Computed values

InGaZnO₄ (R3m) doped with magnesium to 7.7×10²⁰ atoms/cm³ (6.25% of the zinc sites), crystal with Ga and Zn in separate layers, periodic array of neutral dopants, at the undoped r2SCAN lattice, site symmetry 3m by DFT (r2SCAN) (remark: not checked against measurements) -> avg. NN bond length at the Mg atom 1.988 Å, shortest distance from Mg to an atom in its first coordination shell 1.986 Å, longest Mg nearest-neighbor bond length 1.995 Å, Mg displacement from the substitutional site 0.08 Å, average first-nearest-neighbor (1NN) distance at the host site prior to substitution 1.987 Å
heavily doped GaAs (F-43m) with 3.12% substitution of Ga by Mg ([Mg] = 6.9×10²⁰ cm⁻³), ordered neutral dopants, r2SCAN lattice parameters of the pristine host, site symmetry -43m by DFT (r2SCAN) (remark: not checked against measurements) -> avg. NN bond length at the Mg atom 2.534 Å, Mg displacement from the substitutional site 0.00 Å, average first-nearest-neighbor (1NN) distance at the host site prior to substitution 2.454 Å
GaN (P63mc) at a doping level of 2.7×10²¹ cm⁻³ (6.25% substitution of Ga by Mg), ordered neutral dopants, r2SCAN lattice parameters of the pristine host, site symmetry 3m by DFT (r2SCAN) (remark: not checked against measurements) -> avg. NN bond length at the Mg atom 2.018 Å, shortest distance from Mg to an atom in its first coordination shell 2.017 Å, longest Mg nearest-neighbor bond length 2.022 Å, Mg displacement from the substitutional site 0.02 Å, average first-nearest-neighbor (1NN) distance at the host site prior to substitution 1.948 Å
InAs (space group F-43m) doped with Mg to 1.1×10²¹ cm⁻³ (6.25% substitution of In), neutral dopants periodically arranged on sites of -43m symmetry, undoped lattice constants from r2SCAN+rVV10 by DFT (r2SCAN) (remark: not checked against measurements) -> avg. NN bond length at the Mg atom 2.589 Å, Mg displacement from the substitutional site 0.00 Å, average first-nearest-neighbor (1NN) distance at the host site prior to substitution 2.634 Å